crystal, system, functional, remark, result
α-cristobalite SiO2(101) with 4.9 single silanols per nm², "etch step (*O)3Si(NH2) + HF(g) + H2O(g) → (*O)3SiF + H2O(g) + NH3(g) (HF replacing NH2, with H2O as the proton's relay), 1.63 nm² cell", HSE06-D3(BJ)//r2SCAN+rVV10 with a CCSD(T) cluster correction, r2SCAN+rVV10 missed its lab check on barriers, "activation energy from the adsorbed state 0.66 eV; E(TS) − E(separated reactants) -0.53 eV; ΔE‡_rev (adsorbed products → TS) 1.25 eV; effective barrier (largest energy rise from an earlier to a later state along the pathway, including desorption) 1.17 eV"
Si(100)-(2×1):H with one H per dimer atom, "etch step (*Si)2(*SiH)SiF + HF(g) → (*Si)(*SiH)SiF2 + *SiH (HF breaking the Si-Si back bond; biaxially strained by +2%), periodic slab with a lateral area of 1.23 nm²", HSE06-D3(BJ)//r2SCAN+rVV10, r2SCAN+rVV10 missed its lab check on barriers, activation energy from the adsorbed state 1.67 eV; E(TS) − E(separated reactants) 1.34 eV; back-reaction barrier 2.07 eV
4H-SiC(0001) slab with every top-layer silicon atom terminated by one hydrogen atom, "reaction Si-H* + MoOCl4 → Si-(MoOCl4·H)*, lateral cell area: 0.98 nm²", HSE06-D3(BJ)//r2SCAN+rVV10, r2SCAN+rVV10 missed its lab check on barriers; an electron probably moves on adsorption; on the hexagonally stacked one of this polytype's two terraces, activation barrier from the adsorbed state 1.52 eV
H/Si₀.₅Ge₀.₅(100)-(2×1) at a coverage of one H on each dimer atom, "etch step (*GeH)(*Si)2SiF + HF(g) + H2O(g) → (*GeH)(*Si)SiF2 + *SiH + H2O(g) (HF breaking the Si-Si back bond, with H2O as the proton's relay), silicon atom with starting bonds of 1.62 Å to fluorine, 2.35 and 2.36 Å to silicon and 2.46 Å to germanium, losing the 2.36 Å bond, 1.22 nm² simulation cell", RPBE//r2SCAN+rVV10, r2SCAN+rVV10 missed its lab check on barriers; one random arrangement of the alloy, activation energy from the adsorbed state 1.52 eV; E(TS) − E(separated reactants) 1.21 eV; ΔE‡_rev (adsorbed products → TS) 1.58 eV
a-Si₃N₄ surface bearing 4.3 NH₂ groups and 4.3 NH groups per nm², "reaction N-H* + Mo(NMe2)4 → N-Mo(NMe2)3* + HNMe2 (Mo(NMe2)4 = tetrakis(dimethylamido)molybdenum), lateral cell area: 1.16 nm²", rev-vdW-DF2//r2SCAN+rVV10, r2SCAN+rVV10 missed its lab check on barriers; its edge-sharing tetrahedra may be unusually reactive; one patch of a glass that a learned potential made; the adsorbed and transition states count from slightly different forms of the surface; the slab has a lower form, activation barrier from the adsorbed state 0.74 eV